DFT results

TlSn2MoF8 (space group P-1)
functional: r2SCAN+U shifted to the HSE06 gap
589 nm refractive index for polarization 39° off the c-axis: 1.88
refractive index at 589 nm for light polarized at 28° to a: 1.90
589 nm refractive index for polarization 52° off the c-axis: 2.07

LiCrAl6 (space group P4/mmm)
functional: DFT-r2SCAN
calculated VBM–CBM gap: 0.00 eV

HfPd6Sn (space group P4/mmm)
functional: DFT-r2SCAN
CIELAB lightness L*: 81
CIELAB red-green coordinate a*: -1
b* value: -4
CIELAB chroma C*: 4

RbCuZrTe2S (space group Cmcm)
functional: r2SCAN+rVV10
Cu NQCC (absolute value): 16.0 MHz
highest Cu NQR frequency: 8.94 MHz
Zr-site V_zz: -2.62 ×10²¹ V/m²
EFG asymmetry parameter η at the Zr site: 0.14
Zr NQCC (absolute value): 11.2 MHz
highest Zr NQR frequency: 3.34 MHz

Eu2Sn (space group P6_3/mmc)
functional: DFT-r2SCAN
μ_Sn: -0.18 Bohr magnetons

TlYFeCl6 (space group C2)
functional: r2SCAN+U+rVV10
Tl-site V_zz: -2.86 ×10²¹ V/m²
EFG asymmetry parameter η at the Tl site: 0.20
Y-site V_zz: 1.24 ×10²¹ V/m²
EFG asymmetry parameter η at the Y site: 0.36
Fe-site V_zz: 20.5 ×10²¹ V/m²
EFG asymmetry parameter η at the Fe site: 0.09

C9H11Cd2NO13 (space group P-1)
functional: r2SCAN+rVV10
hole mass m_h at 11 degrees from [110]: 2.7 m_0
hole mass m_h at 9 degrees from [1−10]: 5.8 m_0

Ca3Cd(CO3)4 (space group R32)
functional: DFT-r2SCAN
m_h (∥ ab): 11 m_0
c-axis hole effective mass: 27 m_0